rev-vdW-DF2 predicts that the band of the Ga-O stretch of O bonded to Ga and Hf (the higher in wavenumber of 2 such; one mode per cell) at the reacting site after the step Hf-O-H* + GaMe3 → Hf-O-GaMe2* + CH4 (earlier: HfCl4 binds at O-H and loses Cl as HCl, then H2O replaces the grafted group's Cl with OH, releasing HCl (three times)) on α-cristobalite SiO2(101) with 4.9 single silanols per nm² (1.6 nm² cell) (remark: such values missed their lab check in r2SCAN+rVV10; the product may have lower forms) has a wave number (harmonic) of 548 cm-1.